Calculated properties

Within MACE-MPA-0 (machine-learned potential), trigonal Hg2BeTe3 (No. 156) is found to have a B0 of 40 GPa. Within HSE06@PBE, trigonal In8Te3Se3S2 (No. 156) ([11-20], [0001] shear strain component = +3.6%) is found to have a theoretical direct gap Eg,dir of 0.491 eV. rhombohedral Hf3Si3N8 (No. 146) was studied in MACE-MPA-0+D3(BJ) (machine-learned potential), where its volume per atom equals 11.3 Å^3/atom. Within PBE, rhombohedral In4Al3P3As4 (No. 160) (under biaxial strain of +0.5% in the (0001) plane) is found to have a volume per atom of 25.9 Å^3/atom. β-Si3N4 (P63/m) (+1.2% uniaxial strain along [1-100]) was studied in PET-OMat-S (machine-learned potential), where its E_strained − E_unstrained equals 1.447 meV/atom and its applied uniaxial stress (σ > 0 for tension) equals 3.751 GPa. Within rev-vdW-DF2, rhombohedral GaB4As5 (No. 160) is found to have a ΔEf of 0.06 eV/atom. Within PBE, ScAl3N4 (Pm-3m) (at 4 GPa) is found to have a lowest optical phonon frequency at Γ (imaginary shown as negative) of 255.0 1/cm, a mean high-frequency relative permittivity of 6.552, a mean long-wavelength refractive index of 2.560 and a refractive index difference ne − no of 0.000. Within PBE, rhombohedral Ti3VCo8 (No. 160) is found to have a maximum atom-resolved spin moment of 0.720 Bohr magnetons.